Simulation summary

* (111) twin boundary in the monoclinic phase of HfO$_{2}$: DFT-r2SCAN (remark: not checked against measurements) grain boundary energy 1.051 J m⁻², volume expansion per unit grain boundary area 0.11 Å
* fcc Cu Σ3 (55$\bar{4}$)/($\bar{1}$$\bar{1}$8) [1$\bar{1}$0] asymmetric tilt grain boundary: DFT-PBEsol (remark: the same calculation in r2SCAN missed its lab check) grain boundary energy 0.702 J m⁻²
* Σ13 [001](320) symmetrical tilt grain boundary in fcc silver: DFT-r2SCAN (remark: this method missed its lab check) grain boundary energy 0.49 J m⁻², areal excess volume 0.27 Å
* Σ5 (210)[001] symmetric tilt grain boundary in C11b MoSi2: RPBE (remark: not checked against measurements) grain boundary energy 1.555 J m⁻²
* Σ5 (210)[001] symmetric tilt grain boundary in rock-salt TiN: DFT-r2SCAN (remark: not checked against measurements) grain boundary energy 1.81 J m⁻², areal excess volume 0.96 Å
* Σ13 (31-40)[0001] symmetric tilt grain boundary in hcp Os: RPBE (remark: the same calculation in r2SCAN missed its lab check) grain boundary energy 2.226 J m⁻²
* fcc iridium bicrystal with a Σ5 (310) symmetric tilt boundary, common axis [001]: DFT-r2SCAN (remark: this method missed its lab check) grain boundary energy 1.660 J m⁻², volume expansion per unit grain boundary area 0.40 Å
* twin boundary on (201) in the C54 phase of TiSi$_{2}$, a shortest, c longest: DFT-PBEsol (remark: not checked against measurements) grain boundary energy 1.417 J m⁻²
* the Σ11 (110)/(-7 -7 12)[1-10] asymmetric tilt grain boundary in bcc W: DFT-PBEsol (remark: the same calculation in r2SCAN missed its lab check) grain boundary energy 2.668 J m⁻²
* Σ21 (111) twist grain boundary in fcc Al: DFT-r2SCAN (remark: this method missed its lab check) grain boundary energy 0.324 J m⁻², areal excess volume 0.17 Å
* the Σ33 (441)[1-10] symmetric tilt grain boundary in bcc Mo: DFT-r2SCAN (remark: this method missed its lab check) grain boundary energy 1.996 J m⁻², areal excess volume 0.25 Å
* the Σ9 (111)/(-1-15)[1-10] asymmetric tilt grain boundary in rock-salt ZrN: DFT-r2SCAN (remark: not checked against measurements) grain boundary energy 2.184 J m⁻², areal excess volume 0.83 Å